Compound; Case; Theory; Remark; Nb 3d core-level binding energy shift relative to substitutional Nb on the Hf site in charge state +1 [eV]
m-HfO₂; Lu–Nb defect pair (Lu_Hf–Nb_Hf), charge 0, atom: Nb with 7 O at 1.89 to 2.25 Å, part of the defect; HSE06 ΔSCF on r2SCAN geometries; such values missed their lab check, which had only other elements; -0.31